crystal  space group  case  theory  remark  surface energy [J/m²]  experimental value
ReB2-type ruthenium diboride  -  (10-10) facet, t_film = 10.0 Å  HSE06 hybrid DFT  doubtful: it includes the strain energy of another functional's geometry  2.35  -
Pt2AuSn4  R-3m  (0001) surface, 9.2 Å film  PET-OMat-S (machine-learned potential)  -  0.71  -
tetragonal YCaS2  #123  (1 1 0) facet, t_film = 5.5 Å  HSE06 hybrid DFT  doubtful: it includes the strain energy of another functional's geometry  0.56  -
orthorhombic zinc telluride  #59  (0 1 0) facet, t_film = 19.8 Å  GGA-PBEsol  -  0.18  ZnTe (F-43m): surface energy = 0.56 J/m² ((110) face, fracture energy, fracture experiments)
orthorhombic sodium iodate  #62  (1 0 0) facet, t_film = 9.6 Å  HSE06 hybrid DFT  -  0.28  -
orthorhombic Al3Ag  #59  (1 0 0) facet, t_film = 4.4 Å  vdW-DF-cx  doubtful: it includes the strain energy of another functional's geometry  1.29  -
NiBi3  Pnma  (010) surface, 10.2 Å film  HISS  doubtful: it includes the strain energy of another functional's geometry  0.47  -
MgHgTe2  I-42d  (110) surface, 13.7 Å film  r²SCAN+D3(BJ)  -  0.36  -
monoclinic Zn3NiY  #11  (0 1 0) facet, t_film = 4.0 Å  HSE12s  doubtful: it includes the strain energy of another functional's geometry  1.18  -
Zr4NiGa  I422  (100) surface, 13.3 Å film  DFT-LDA  doubtful: it includes the strain energy of another functional's geometry  2.09  -
rhombohedral Sc5C  #166  (11-20) facet, t_film = 9.8 Å  r2SCAN meta-GGA  -  1.53  -
monoclinic dithallium tritelluride  #15  (0 1 0) facet, t_film = 6.5 Å  GGA-PBEsol  -  0.23  -